DFT results

According to HSE06+D3(BJ), NaCl-type InSe (remark: doubtful: it includes the strain energy of another functional's geometry) has a structural energy difference relative to the R3m form of 87.88 meV per atom.
According to PET-OMAD-S+D3(BJ) (machine-learned potential), MgZnS2 (P-4m2) has a structural energy difference relative to the R3m form of -4.22 meV per atom.
According to LAK, GeC (P42/mnm) has a structural energy difference relative to the R3m form of 82.44 meV per atom.
According to PBEsol+D3(BJ), NiAs-type MgTe has a structural energy difference relative to the R3m form of -143.1 meV per atom.
At the LDA level, post-aragonite SrCO3 (remark: doubtful: it includes the strain energy of another functional's geometry) shows a structural energy difference relative to the R3m form of 44.58 meV per atom.
At the Stillinger-Weber (force field) level, Zn2SSe (P-4m2) shows a structural energy difference relative to the R3m form of -1.91 meV per atom.
According to MS2, AlSe (C2/m) (remark: doubtful: it includes the strain energy of another functional's geometry) has a structural energy difference relative to the R3m form of 56.10 meV per atom.
According to optB88-vdW, GeTe (Pnma) (remark: doubtful: it includes the strain energy of another functional's geometry) has a structural energy difference relative to the R3m form of 16.78 meV per atom.
According to HSE06, chalcopyrite GaAlAs2 (I-42d) (remark: doubtful: it includes the strain energy of another functional's geometry) has a structural energy difference relative to the R3m form of 1.11 meV per atom.
According to PBEsol, CdZnTe2 (P-4m2) has a structural energy difference relative to the R3m form of -7.61 meV per atom.
At the r²SCAN+D3(BJ) level, AlTe (R-3m) (initial space group R-3m) shows a structural energy difference relative to the R3m form of 1.87 meV per atom.